DFT results

compound & system & theory & remark & ΔE$_B$(Ga 2p) with respect to the pristine-film Ga average [eV] \\
\hline
low-density a-InGaZnO$_4$ (ρ = 5.24 g/cm³) & Ga atom (neighbours O at 1.83, 1.84, 1.92 and 1.96 Å; nearest metal Zn at 3.12 Å; 1.78 Å from the defect) at an O vacancy (charge +2; the missing O was bonded to 2 Ga and 1 Zn; nearest metals Ga at 1.8 Å, Ga at 2.0 Å, Zn at 2.3 Å, Zn at 3.0 Å and Zn at 3.7 Å) & r2SCAN ΔSCF & not checked against measurements; a learned potential made the glass; includes a lasting rearrangement of the glass; without the cell's charged background, about 0.2 eV higher per unit of positive charge & 0.36 \\